DFT results

r2SCAN+rVV10 predicts that perovskite-phase CaTiO3 with 2 indium substituted for titanium and 1 oxygen vacancy for every 8 formula units (space group P1, fully optimized lattice, most stable atomic arrangement found) (remark: not checked against measurements) has a ⟨Ca–X⟩ bond length of 2.434 Å, a minimum bond length around Ca of 2.294 Å, a Ca-site ECoN of 6.8, a maximum displacement d_max of Ca from its ideal site of 0.40 Å, a ⟨In–X⟩ bond length of 2.113 Å and a minimum bond length around In of 2.073 Å.